Calculated properties

an adlayer of Al(CH3) on Al/Cu-terminated η2-CuAl(001) (axes b < c < a), 1.23 nm² cell by optB88-vdW//rev-vdW-DF2 (remark: not checked against measurements; the surface itself rearranges; at best metastable in rev-vdW-DF2) → ΔEf per adsorbate at 11.4 nm^-2 vs. Al(s), CH₄(g), H₂(g), mean 0.61 eV
H_i in a-In-Ga-O (In:Ga = 1:5), number of atoms: 180, sample index: 4 by DD-PBE0 + transition-state theory with r²SCAN prefactors (remark: a learned potential made the glass; the activation energy is too high, to judge by measurements) → log10 diffusion coefficient (cm²/s) of the defect with charge +1 at T = 100 °C -19.2
fluorinated m-HfO₂(001) with 7.6 bridging F/nm², surface Hf atom (bonded to 5 O and 2 F, and to F of the adsorbate; 1.3 Å below the adsorbate-free surface's top heavy atom) beside reacted NF3 (split into NO (with O from the slab, with no bond to the surface) and 3 × F (on Hf)), at a coverage of 0.95/nm² by PBEsol ΔSCF on r²SCAN+rVV10 geometries (remark: its lab check passed, but had no case like this; one of several forms of this termination; the surface is metastable, as it has a lower form; its calibration, in a metal, may not carry over; other products may be lower; less sure for a transition metal in a compound) → Hf 4f7/2 BE (vs. E_vac of the adsorbate-free surface, one-point calibration to experiment) 22.60 eV
Ruddlesden-Popper phase Sr₄Ti₃O₁₀ with 2 K-for-Sr and 2 Ta-for-Ti substitutions per 2 formula units, most stable of the configurations tested, unstressed, C2 space group by DD-PBE0 on r²SCAN+rVV10 geometries (remark: not checked against measurements; the Ruddlesden-Popper cell can't hold tilts that may lower it) → calculated band-gap energy 3.87 eV
tungsten carbide (WC) (P-6m2), C-site Bi, chemical potentials bounded by the elemental phases or spontaneous vacancy formation, competing compounds not considered by RPBE on r²SCAN geometries (remark: not checked against measurements) → heat of solution of bulk bismuth at the W-rich limit 11.08 eV, heat of solution of bulk bismuth at the C-rich limit 11.49 eV
gaseous InMe2(NH2), name: amidodimethylindium by binary-encounter-Bethe (BEB) theory on Hartree-Fock orbitals with an ωB97M-V threshold (remark: not checked against measurements) → rate coefficient for ionization by electron impact (Maxwell–Boltzmann distribution, k_BT_e = 2 eV) 4.3e-16 m³/s, rate coefficient for ionization by electron impact (Maxwell–Boltzmann distribution, k_BT_e = 3 eV) 3.1e-15 m³/s, rate coefficient for ionization by electron impact (Maxwell–Boltzmann distribution, k_BT_e = 5 eV) 1.8e-14 m³/s
niobium disilicide (NbSi₂) (P6₂22), migration of the C interstitial, rate-limiting transition state for 3D diffusion, C with 2 Si and 1 Nb neighbors by DFT (r2SCAN) → vibrational quantum of C for the lower of two modes orthogonal to the reaction coordinate (rigid host) 39 meV, higher C vibrational frequency ħω normal to the jump path in a rigid host lattice 96 meV
amorphous Ga2O3, reaction Ga-O + H2 → Ga-H + H-O of one molecule with one Ga-O bond, at one 1.87 Å bond picked as typical, with the attacked Ga bonded to 4 O, and the leaving O to 3 Ga at angles of 111° and 121° to the bond by transition-state theory on r²SCAN+rVV10 (remark: not checked against measurements; a learned potential made the glass; other bonds change too; reducing the cations instead may be far more favourable; rough, as the saddle's unstable mode wasn't resolved; no tunnelling or back reaction) → lg A at 25 °C (prefactor A in s⁻¹, incl. ZPVE contribution) 13.5, lg A at 400 °C (prefactor A in s⁻¹, incl. ZPVE contribution) 13.2, lg A at 900 °C (prefactor A in s⁻¹, incl. ZPVE contribution) 13.0
wurtzite-phase GaN(0001) capacitor with RuO₂-terminated SrRuO₃(001) top and bottom electrodes shorted together, 8 cation planes, cubic perovskite SrRuO₃ electrodes strained to the film, single domain by LDA on r²SCAN+rVV10 geometries (remark: not checked against measurements; an electrode reconstructed; an interface reacted; a band edge may be pinned at the Fermi level) → out-of-plane electric field Ez inside the film (negative if antiparallel to P) -6.0 MV/cm
oxidation of the Si–Ge bond in SiH₃-GeH₃ (a cluster model of SiGe) by aqueous H₂O₂ in the presence of NH₃, 3 additional explicit water molecules, 1 M preassociated etchant, stepwise oxidation by r²SCAN-D4/SMD//B3LYP-D4 (remark: this method missed its lab check; the change with temperature is unreliable; ωB97M-V's barriers for Ge and SiGe are far above those from measured etch rates) → log10(k_Eyring/s⁻¹) per bond at 80 °C with 1 mol/L pre-associated etchant 3.7
freestanding (101)-oriented ZrO₂ thin film 12 cation layers thick, cut from the ferroelectric orthorhombic Pca2_1 phase, polarized along c, with F⁻ adsorbates on the positive surface and fluorine substituted for oxygen on the negative, each at a coverage of 1 per 37 Å² by LDA on r²SCAN+rVV10 geometries (remark: not checked against measurements; rough, as the bare film leaves this phase) → surface charge-pair formation energy E_f with respect to the clean film (per pair, HF in, H₂O out, favorable if negative) -2.683 eV
rupture of the Si-N bond of Si(NH₂)F₂-NHSiH₃ (cluster model of silicon nitride) in aqueous solution by the anion HO₂⁻ with its O-O bond kept, explicit solvation by 3 further H2O, 1 mol dm⁻³ etchant, by an associative mechanism by LC-ωPBE-D3(BJ)/SMD//B3LYP-D4 (remark: this method missed its lab check) → G_rel of the 3rd intermediate (adduct, T = 25 °C, zero at isolated reactants) -43.3 kJ mol⁻¹, G_rel of the 4th TS (H transfer, 25 °C, zero at separated reactants) -27.1 kJ mol⁻¹, Gibbs free energy of the fourth intermediate (adduct) relative to the separated reactants at 25 °C -35.1 kJ mol⁻¹, Gibbs free energy of the fifth transition state (Si–N bond cleavage) relative to the separated reactants at 25 °C -5.6 kJ mol⁻¹, Gibbs free energy change from the separated reactants to the product complex at 25 °C -45.5 kJ mol⁻¹
the gas-phase dissociative ionization e⁻ + GeH3(NMe2) → GeH3 + NMe2⁺ (rearranged) + 2 e⁻ by CCSD(T)//ωB97X-D3(BJ) (remark: not checked against measurements) → 0 K thermochemical limit for the reaction 8.82 eV
transition state of the gas-phase ligand exchange Ir(hfac)(CO)2 + Al(CH3)3 → Ir(CH3)(CO)2 + Al(hfac)(CH3)2, singlet path; hfac: hexafluoroacetylacetonate by ωB97X-D3(BJ) → length of the forming Al–O bond 1.98 Å, Mayer bond order between the bond-forming Al and O atoms 0.38
orthorhombic Pmc2₁ MgZnO₂ with In at 2.6×10²¹ cm⁻³ on 12.5% of Mg sites, ordered alloy, periodically repeated neutral dopants, lattice constants fixed at the undoped r2SCAN values, no SOC by TASK on r²SCAN geometries (remark: the same calculation in HSE06 missed its lab check; the Fermi level is uncertain) → Fermi level position with respect to the valence band edge (EF − Ev) 4.344 eV, blue shift of the absorption edge 0.592 eV
calcium fluoride (CaF₂) (Fm-3m), migration of the Si interstitial, path: the lowest for long-range travel, charge 0 by DFT (r2SCAN) (remark: not checked against measurements) → diffusion energy barrier 0.37 eV